Calculated properties

compound, symmetry, functional, n(Er 5d) per atom summed over filled states, occupied Er 5d band center relative to the Fermi level [eV], n(Mo 4d) per atom summed over filled states, occupied Mo 4d band center relative to the Fermi level [eV], n(Al 3p) per atom summed over filled states, occupied Al 3p band center relative to the Fermi level [eV]
ErMo2Al4, I4/mmm, r²SCAN, 2.3, -2.53, 5.4, -2.25, 2.2, -3.25